First-principles data

GGA-PBEsol predicts that silver antimonide (AgSb) in I4_1/amd has a c-axis resistivity scaling figure of merit (ρ0λ) of 7.938 10⁻¹⁶ Ω m².

r²SCAN predicts that the Au-In-Ga compound AuInGa2 in P4/mmm has a c-axis resistivity scaling figure of merit (ρ0λ) of 8.866 10⁻¹⁶ Ω m².

r²SCAN predicts that the Ti-In compound Ti3In in I4/mmm (remark: doubtful) has a c-axis resistivity scaling figure of merit (ρ0λ) of 35.02 10⁻¹⁶ Ω m².

GGA-PBEsol predicts that silver silicide (Ag5Si) in P-62m has a c-axis resistivity scaling figure of merit (ρ0λ) of 9.340 10⁻¹⁶ Ω m².

r²SCAN gives SrCu2In2 in I4/mmm (on the lattice of SrIr2In2) a c-axis resistivity scaling figure of merit (ρ0λ) of 16.21 10⁻¹⁶ Ω m².

r²SCAN predicts that Sc2HfIr2 in P-3m1 has a c-axis resistivity scaling figure of merit (ρ0λ) of 12.42 10⁻¹⁶ Ω m².

GGA-PBEsol gives the Rh-Pt compound RhPt3 in P4/mmm a c-axis resistivity scaling figure of merit (ρ0λ) of 4.114 10⁻¹⁶ Ω m².

GGA-PBEsol predicts that 4H-Cu in P6_3/mmc has a c-axis resistivity scaling figure of merit (ρ0λ) of 6.985 10⁻¹⁶ Ω m² and an energy relative to the face-centred cubic (fcc) structure of 1.80 meV atom⁻¹.

BLYP gives the Ca-Pt-Li compound CaPtLi2 in P4/mmm (same cell size and shape as CaPtAu2) a c-axis resistivity scaling figure of merit (ρ0λ) of 12.62 10⁻¹⁶ Ω m².

GGA-PBEsol gives La2Ni2SiP in P-6m2 (remark: doubtful: two programs disagree under PBEsol) a c-axis resistivity scaling figure of merit (ρ0λ) of 180.8 10⁻¹⁶ Ω m².

r²SCAN predicts that zirconium tungsten germanide (ZrW3Ge2) in I4mm has a c-axis resistivity scaling figure of merit (ρ0λ) of 67.28 10⁻¹⁶ Ω m².

r²SCAN gives BaMgAgGe2 in I-4m2 a c-axis resistivity scaling figure of merit (ρ0λ) of 24.79 10⁻¹⁶ Ω m².

GGA-PBEsol predicts that silver boride (Ag2B) in P-3m1 has a c-axis resistivity scaling figure of merit (ρ0λ) of 18.87 10⁻¹⁶ Ω m².

GGA-PBEsol gives the Sr-Pt-Al compound SrPtAl2 in R3m (remark: doubtful) a c-axis resistivity scaling figure of merit (ρ0λ) of 16.12 10⁻¹⁶ Ω m².

GGA-PBEsol gives SrNi2As2 in I4/mmm a c-axis resistivity scaling figure of merit (ρ0λ) of 11.16 10⁻¹⁶ Ω m².

r²SCAN predicts that scandium rhodium silicide (ScRh2Si2) in I4/mmm (same cell size and shape as ScCu2Si2) has a c-axis resistivity scaling figure of merit (ρ0λ) of 9.251 10⁻¹⁶ Ω m².

GGA-PBEsol gives the Y-Ga compound Y5Ga in P4/mmm a c-axis resistivity scaling figure of merit (ρ0λ) of 16.72 10⁻¹⁶ Ω m², a Poisson's ratio (Voigt–Reuss–Hill average) of 0.258, a polycrystalline P-wave velocity of 4.032 km/s, a transverse elastic wave velocity in the polycrystal of 2.302 km/s and a Debye characteristic temperature from elastic data of 250.4 K.

r²SCAN gives the Ir-Cu-Ga compound IrCuGa4 in I422 a c-axis resistivity scaling figure of merit (ρ0λ) of 13.23 10⁻¹⁶ Ω m².

r²SCAN gives calcium copper silicide (CaCuSi3) in I4mm a c-axis resistivity scaling figure of merit (ρ0λ) of 53.50 10⁻¹⁶ Ω m².

BEEF-vdW gives the Pt-Al compound Pt2Al3 in I4/mmm (same cell size and shape as Ru2Al3) a c-axis resistivity scaling figure of merit (ρ0λ) of 15.29 10⁻¹⁶ Ω m².

r²SCAN predicts that the Ta-Ni-Al compound TaNi3Al2 in P4/mmm has a c-axis resistivity scaling figure of merit (ρ0λ) of 11.84 10⁻¹⁶ Ω m².

r²SCAN gives the Ba-Zn compound BaZn in R-3m a c-axis resistivity scaling figure of merit (ρ0λ) of 57.87 10⁻¹⁶ Ω m² and an energy relative to the CsCl-type phase of -40.45 meV atom⁻¹.

r²SCAN predicts that lanthanum gold zinc boride (LaAu2Zn2B) in P4/mmm (same cell size and shape as LaRh2Zn2B) has a c-axis resistivity scaling figure of merit (ρ0λ) of 29.86 10⁻¹⁶ Ω m².

GGA-PBEsol predicts that LaCuP in I41md (on the lattice of LaRhP) has a c-axis resistivity scaling figure of merit (ρ0λ) of 22.79 10⁻¹⁶ Ω m².

r²SCAN gives calcium vanadium boride (CaVB4) in P6/mmm (same cell size and shape as CaNbB4) a c-axis resistivity scaling figure of merit (ρ0λ) of 19.85 10⁻¹⁶ Ω m².

r²SCAN gives Hf2MoAl3 in R-3m a c-axis resistivity scaling figure of merit (ρ0λ) of 10.22 10⁻¹⁶ Ω m².

r²SCAN predicts that hafnium zirconium molybdenum nitride (HfZrMoN2) in R3m has a c-axis resistivity scaling figure of merit (ρ0λ) of 11.32 10⁻¹⁶ Ω m².

r²SCAN gives hafnium cobalt silicide (Hf4CoSi) in I422 a c-axis resistivity scaling figure of merit (ρ0λ) of 9.086 10⁻¹⁶ Ω m².

GGA-PBEsol gives Co2Si2Ge in P-3m1 (same cell size and shape as Co2Ga2Ge) a c-axis resistivity scaling figure of merit (ρ0λ) of 27.51 10⁻¹⁶ Ω m².

GGA-PBEsol gives the Zn-In compound ZnIn2 in I4/mcm (same cell size and shape as AgIn2) a c-axis resistivity scaling figure of merit (ρ0λ) of 8.442 10⁻¹⁶ Ω m².

GGA-PBEsol predicts that Zr2ZnSi in P4/mmm has a c-axis resistivity scaling figure of merit (ρ0λ) of 21.06 10⁻¹⁶ Ω m².

r²SCAN predicts that the Ag-Ir-Cu compound AgIrCu in P4/nmm has a c-axis resistivity scaling figure of merit (ρ0λ) of 23.86 10⁻¹⁶ Ω m².